monoclinic Zn3Sn2Te5 (C2/m, monoclinic) was studied in DFT (PBEsol), where its lowest zone-centre optic mode frequency (negative when imaginary) equals -49.92 1/cm.
Within DFT (r2SCAN), β-copper aluminum dioxide is found to have a lowest zone-centre optic mode frequency (negative when imaginary) of 63.80 1/cm.
tetragonal Ru2Ir3Ag (P4/mmm, tetragonal) was studied in DFT (PBEsol), where its lowest zone-centre optic mode frequency (negative when imaginary) equals 74.92 1/cm.
tetragonal ZrAgGa2 (P4/mmm, tetragonal) was studied in hybrid DFT (HSE06), where its lowest zone-centre optic mode frequency (negative when imaginary) equals 93.28 1/cm.
L12 FePd3 (Pm-3m) (at 5 GPa) was studied in hybrid DFT (HSE06), where its lowest zone-centre optic mode frequency (negative when imaginary) equals 141.7 1/cm.
Within MACE-MPA-0 (machine-learned potential), monoclinic Lu2InSn3O6 (C2/m, monoclinic) is found to have a lowest zone-centre optic mode frequency (negative when imaginary) of 32.57 1/cm.
tetragonal Cr4Ru (I4/m, tetragonal) (-1% biaxial strain in the (001) plane) was studied in DFT (r2SCAN), where its lowest zone-centre optic mode frequency (negative when imaginary) equals 179.8 1/cm.
tetragonal ordered In0.4Ga0.4Al0.2As (I-4m2, tetragonal) (+1.6% biaxial strain in the (001) plane, other dimensions held) was studied in DFT (PBEsol), where its lowest zone-centre optic mode frequency (negative when imaginary) equals 46.97 1/cm.
Within hybrid DFT (HSE06), cooperite (platinous sulfide) (-2.4% biaxial strain in the (110) plane) is found to have a lowest zone-centre optic mode frequency (negative when imaginary) of 112.2 1/cm.
tetragonal SrCuSn (P4/nmm, tetragonal) was studied in DFT (PBEsol), where its lowest zone-centre optic mode frequency (negative when imaginary) equals 35.61 1/cm, its 300 K lattice-scattering resistivity in the basal plane equals 23.54 uOhm cm, its c-axis electron-phonon resistivity at 300 K equals 188.4 uOhm cm, its EPC constant λ equals 0.469 and its mean free path of electrons at 300 K equals 6.380 nm.
Within DFT (PBEsol), LaV2Si2C (P4/mmm) is found to have a lowest zone-centre optic mode frequency (negative when imaginary) of 160.3 1/cm, a 300 K lattice-scattering resistivity in the basal plane of 27.03 uOhm cm, a c-axis electron-phonon resistivity at 300 K of 52.52 uOhm cm, an EPC constant λ of 0.263 and a mean free path of electrons at 300 K of 6.202 nm.
Within MACE-MPA-0 (machine-learned potential), rhombohedral BaAl2As2 (R-3m, rhombohedral) is found to have a lowest zone-centre optic mode frequency (negative when imaginary) of 88.14 1/cm.
Within PET-MAD-S 1.6 (machine-learned potential), trigonal Ag2HfP2 (P-3m1, trigonal) is found to have a lowest zone-centre optic mode frequency (negative when imaginary) of 73.65 1/cm.
rhombohedral ordered Mg0.6Hg0.4Te (R3m, rhombohedral) (at 1 GPa) was studied in hybrid DFT (HSE06), where its lowest zone-centre optic mode frequency (negative when imaginary) equals 17.26 1/cm.
Within DFT (PBEsol), half-Heusler TiCoAs (F-43m) (at 4 GPa) is found to have a lowest zone-centre optic mode frequency (negative when imaginary) of 268.2 1/cm.
Within DFT (PBEsol), trigonal NaKZnS2 (P3m1, trigonal) is found to have a lowest zone-centre optic mode frequency (negative when imaginary) of -112.0 1/cm.
rhombohedral B3Al2As4Sb (R3m, rhombohedral) was studied in hybrid DFT (HSE06), where its lowest zone-centre optic mode frequency (negative when imaginary) equals 57.34 1/cm.
Within HSE12, cubic CsLi2Sb (Fm-3m, cubic) is found to have a lowest zone-centre optic mode frequency (negative when imaginary) of 69.47 1/cm.
Within DFT (PBEsol), orthorhombic Ga6AlAsSb6 (Imm2, orthorhombic) (+1% uniaxial strain along [100]) is found to have a lowest zone-centre optic mode frequency (negative when imaginary) of 38.42 1/cm.
tetragonal germanium(IV) oxide (GeO2) (I-4, tetragonal) was studied in DFT (PBEsol), where its lowest zone-centre optic mode frequency (negative when imaginary) equals 15.66 1/cm.
Within DFT (r2SCAN), rhombohedral SrCdSn2O6 (R3, rhombohedral) is found to have a lowest zone-centre optic mode frequency (negative when imaginary) of 91.73 1/cm, an average high-frequency dielectric constant of 4.278, a directionally averaged long-wavelength refractive index of 2.068 and a signed birefringence (n_ε − n_ω) of -0.037.
Within MACE-MPA-0 (machine-learned potential), Pt2CuAl5 (Pm) (remark: doubtful: it relaxed to a cell whose proportions differ from the given one's by over 8%) is found to have a lowest zone-centre optic mode frequency (negative when imaginary) of 58.54 1/cm.
Within hybrid DFT (HSE06), tetragonal Sc2ZrGaC (P4/mmm, tetragonal) is found to have a lowest zone-centre optic mode frequency (negative when imaginary) of 134.5 1/cm.
WCo2Ni (P4/mmm) (on the lattice of TiCo2Ni) was studied in DFT (PBEsol), where its lowest zone-centre optic mode frequency (negative when imaginary) equals 131.5 1/cm.
rhombohedral YWN3 (R3c, rhombohedral) (-2% uniaxial strain along [11-20]) was studied in DFT (PBEsol), where its lowest zone-centre optic mode frequency (negative when imaginary) equals 102.3 1/cm, its average high-frequency dielectric constant equals 13.13 and its directionally averaged long-wavelength refractive index equals 3.623.
hexagonal LiBa2AgAs2 (P-6m2, hexagonal) was studied in vdW-DF-cx, where its lowest zone-centre optic mode frequency (negative when imaginary) equals 60.74 1/cm.
Within DFT (r2SCAN), tetragonal Li2CdI4 (P-42m, tetragonal) (+1.2% biaxial strain in the (001) plane) is found to have a lowest zone-centre optic mode frequency (negative when imaginary) of 39.99 1/cm, an average high-frequency dielectric constant of 3.434, a directionally averaged long-wavelength refractive index of 1.853 and a signed birefringence (n_ε − n_ω) of 0.001.
GaAlAsSb (Pmc21) was studied in hybrid DFT (HSE06), where its lowest zone-centre optic mode frequency (negative when imaginary) equals 54.36 1/cm.
cubic Mn2FeIn (F-43m, cubic) was studied in DFT (PBEsol) (remark: not the ground state), where its lowest zone-centre optic mode frequency (negative when imaginary) equals 168.8 1/cm.
tetragonal ordered In0.75Al0.25Bi (P-4m2, tetragonal) was studied in DFT (PBEsol), where its lowest zone-centre optic mode frequency (negative when imaginary) equals 19.81 1/cm, its mean κ_lat (T = 300 K) equals 3.631 W/m-K, its lattice contribution to the thermal conductivity normal to the c axis at 300 K equals 3.830 W/m-K, its c-axis lattice thermal conductivity at 300 K equals 3.232 W/m-K and its mean κ_lat of the monoisotopic crystal at T = 300 K equals 3.632 W/m-K.
Within WC, hexagonal cobalt cyanamide (CoCN2) (P63/mmc, hexagonal) is found to have a lowest zone-centre optic mode frequency (negative when imaginary) of 83.48 1/cm.
Within MACE-MPA-0 (machine-learned potential), tetragonal LiLa2AuO2Se2 (P-4m2, tetragonal) is found to have a lowest zone-centre optic mode frequency (negative when imaginary) of 23.86 1/cm.